Calculated properties

crystal	symmetry	system	functional	result
SrAgAsO4	#63	temperature: 300	self-consistent phonons (a learned potential corrected by r²SCAN, on DFT's structure as the potential relaxed it when warm)	SCPH lowest static phonon frequency of the superlattice at 300 K with an interatomic potential corrected to the r2SCAN level -22 cm-1; lowest static phonon frequency among unit-cell-doubling modes at 300 K from SCPH using an r²SCAN-corrected interatomic potential -22 cm-1; static frequency of the lowest Γ-point optical phonon at 300 K from SCPH with an r2SCAN-corrected potential 34 cm-1; anharmonicity measure σ including zero-point motion at 300 K from SCPH with an r2SCAN-corrected potential 0.27; volume at 300 K from SCPH with an r2SCAN-corrected machine-learned potential 15.31 Å^3/atom; SCPH anharmonicity σ at T = 300 K excluding zero-point fluctuations (interatomic potential corrected to the r2SCAN level) 0.28
Ba3Ag2Sc2O5Te2	#139	temperature: 300	self-consistent phonons (a learned potential corrected by r²SCAN, on DFT's structure as the potential relaxed it when warm)	SCPH lowest static phonon frequency of the superlattice at 300 K with an interatomic potential corrected to the r2SCAN level 26 cm-1; lowest static phonon frequency among unit-cell-doubling modes at 300 K from SCPH using an r²SCAN-corrected interatomic potential 26 cm-1; static frequency of the lowest Γ-point optical phonon at 300 K from SCPH with an r2SCAN-corrected potential 44 cm-1; static frequency of the lowest zone-center optical phonon, if polar, at 300 K (SCPH, r2SCAN-corrected potential) 44 cm-1; anharmonicity measure σ including zero-point motion at 300 K from SCPH with an r2SCAN-corrected potential 0.26; volume at 300 K from SCPH with an r2SCAN-corrected machine-learned potential 20.00 Å^3/atom